First-principles data

formula & symmetry & functional & result \\
\hline
Na2CeVO4 & P2/m & r2SCAN+U & Néel temperature 40 K; mean-field transition temperature TMF 68 K; paramagnetic Curie temperature θp 48 K; magnon bandwidth 22 meV; maximum spin-wave velocity 3.5 km/s; smallest spin wave velocity 0.19 km/s \\
Co4InO8 & C2/m & r2SCAN+U & theoretical band gap Eg 1.1 eV \\
Ca2Ir3CuSi4 & P-4m2 & r²SCAN & CIELAB lightness L* 83; redness (a*) 4; b* 18; CIELAB chroma C* 18 \\
Cs3MnZr7Cl20 & R-3c & r2SCAN+rVV10 & bulk/shear modulus ratio 1.60; compressional wave velocity 3.32 km/s; vt 1.94 km/s; average elastic wave velocity vm 2.15 km/s; θD 214 K; minimum lattice thermal conductivity 0.45 W m⁻¹ K⁻¹ \\
Sc6As2P3Te & C2/m & r²SCAN & mean energy of the filled phosphorus 3p states measured from the Fermi level -3.17 eV; 5s orbital population per Te atom (occupied states) 1.7; mean energy of the filled tellurium 5s states measured from the Fermi level -12.42 eV; 5p orbital population per Te atom (occupied states) 4.6; mean energy of the filled tellurium 5p states measured from the Fermi level -4.00 eV \\
MgRuZn6 & C2/m & r²SCAN & bare conduction-electron plasma energy Ep 4.00 eV; lowest bare plasma energy over all polarisations 3.32 eV; lowest plasmon frequency 13.65 eV; solar absorptance of an opaque sample 42 %; visible light transmittance of a 10 nm film 15 %; hyperbolic bandwidth 0.00 eV \\
Pb2MgO5 & Cmcm & r²SCAN & hole eff. mass (c direction) 0.75 m0; effective hole mass parallel to a 2.0 m0; hole effective mass along the b axis 11 m0 \\
K2NaNpO5 & Immm & r²SCAN & absolute value of the nuclear quadrupole coupling constant of sodium 2.03 MHz; highest Na NQR frequency 1.02 MHz; Np-site Vzz -52.7 ×10²¹ V/m²; Np quadrupolar asymmetry parameter ηQ 0.09 \\